[r2SCAN molecular dynamics] rearranged form of amorphous Si3N4 with NH2 and NH, recoil ejection of N from the surface, kick along the outward normal to the N atom, which has 3 N-Si bonds to the surface and lies 2.80 Å below the highest atom, 1.16 nm² cell at 0 K, one trajectory after a recoil of 11.79 eV (remark: a learned potential made the glass): force pulling the N back (at 74.35 fs) = 0.06 eV/Å
[r2SCAN molecular dynamics] bare cubic TaN(100), recoil ejection of N from the surface, one trajectory, outermost N atom with 5 N-Ta bonds to the surface given 10.02 eV at 25° from the outward surface normal, random unshadowed azimuth, cell area 0.77 nm², T = 0 K: force pulling the N back (at 5.43 fs) = 2.04 eV/Å, force pulling the N back (at 10.38 fs) = 3.84 eV/Å, force pulling the N back (at 15.91 fs) = 4.51 eV/Å, force pulling the N back (at 23.6 fs) = 3.17 eV/Å, force pulling the N back (at 35.5 fs) = 1.47 eV/Å, force pulling the N back (at 50.67 fs) = 0.71 eV/Å